DFT results

H2O (space group Cmc21)
functional: PBE+D3(BJ)
structural energy difference relative to the C2221 form: -36.60 meV per atom

fluorite-type SiO2
functional: DFT-LDA
structural energy difference relative to the C2221 form: 1048 meV per atom